Calculated properties

r2SCAN and r2SCAN+rVV10 run on ordered W0.875Mo0.125Se2 (No. 187) (remark: signs depend on the cell's orientation) finished: Pockels tensor component r22 = -0.03 pm/V